DFT results

Compound	Space group	Theory	Result
Ca4Pd3Ag	No. 123	r2SCAN meta-GGA	nearest-neighbour bond length d(Ca–Pd) 3.04 Å; nearest-neighbour bond length d(Ca–Ag) 3.11 Å
ordered Hf3In0.5Ga0.5	No. 123	r2SCAN meta-GGA	5d-projected local density of states at the Fermi level per eV per hafnium atom 0.76; 5s-projected local density of states at the Fermi level per eV per indium atom 0.019; 5p-projected local density of states at the Fermi level per eV per indium atom 0.27; 4s-projected local density of states at the Fermi level per eV per gallium atom 0.022; 4p-projected local density of states at the Fermi level per eV per gallium atom 0.24
Sr2NiGe2	No. 12	r2SCAN meta-GGA	mean Bader atomic volume of strontium 20.6 Å^3; mean Bader atomic volume of nickel 19.3 Å^3; mean Bader atomic volume of germanium 30.2 Å^3
Rb2NpO3	No. 36	r2SCAN meta-GGA	absolute value of the spin moment μS at the Np site (SOC included) 2.18 μB; net spin moment with SOC 2.88 μB per formula unit
Fr2SnCl6	Fm-3m	r2SCAN+rVV10 shifted to the HSE06 gap	photon energy at which the direct absorption coefficient reaches 10 μm⁻¹ 5.09 eV; absorption coefficient at 589 nm from direct transitions 0.00 per μm; ideal PCE at 0.5 μm absorber thickness (direct transitions only) 0.0 %
SrMgBe2H8	No. 147	r2SCAN shifted to the HSE06 gap	photon energy at which the direct absorption coefficient reaches 1 μm⁻¹ 5.79 eV; calculated onset–gap separation (E_onset − E_gap) 0.46 eV; photon energy at which the direct absorption coefficient reaches 10 μm⁻¹ 5.85 eV; absorption coefficient at 589 nm from direct transitions 0.00 per μm; ideal PCE at 0.5 μm absorber thickness (direct transitions only) 0.0 %
CH3ON5	No. 9	r2SCAN + SOC	r2SCAN-calculated gap including spin-orbit effects 3.46 eV
CsCo2AsBr8	No. 148	r2SCAN+U+rVV10	effective mass of electrons in the (001) plane 7.7 mₑ
Rb4ZnF6	No. 167	r2SCAN shifted to the HSE06 gap	photon energy at which the direct absorption coefficient reaches 1 μm⁻¹ 7.80 eV; calculated onset–gap separation (E_onset − E_gap) 0.87 eV; photon energy at which the direct absorption coefficient reaches 10 μm⁻¹ 8.61 eV; absorption coefficient at 589 nm from direct transitions 0.00 per μm; ideal PCE at 0.5 μm absorber thickness (direct transitions only) 0.0 %
CaLaAuSe3	Cmcm	r2SCAN+rVV10	main component Vzz of the EFG tensor at Ca -1.45 ×10²¹ V/m²; quadrupole asymmetry parameter for calcium 0.07; Ca quadrupolar coupling constant CQ (absolute value) 1.43 MHz; highest pure quadrupole resonance frequency of calcium 0.307 MHz; main component Vzz of the EFG tensor at La 2.08 ×10²¹ V/m²; quadrupole asymmetry parameter for lanthanum 0.43
KMnTe2	I-4m2	r2SCAN+rVV10	spectral width of the hyperbolic regime 0.00 eV; mean imaginary dielectric constant ε₂ due to interband transitions at wavelengths of 800 to 2500 nm 6.5
fluorite-type strontium dichloride	-	r2SCAN+rVV10	VB1–VB2 splitting 0.23 eV
C14H28Al4B2Br14N4	No. 2	r2SCAN + SOC	valence-band spin splitting 0.00 meV; α (VB spin splitting) 0.00 eV Å; energy separation of the spin-split conduction bands 0.00 meV; k-linear conduction-band spin-splitting coefficient 0.00 eV Å
Sr2Zn4AlSi3	No. 115	r2SCAN meta-GGA	elastic constant C11 119 GPa; elastic constant C12 45.2 GPa; elastic constant C13 38.2 GPa; elastic constant C33 144 GPa; elastic constant C44 43.4 GPa; elastic constant C66 46.8 GPa
Sr5InSe6	No. 12	r2SCAN+rVV10	volume 29.7 Å3/atom
CsKSeO3	No. 164	r2SCAN shifted to the HSE06 gap	no(589 nm) 1.73; nc(589 nm) 1.64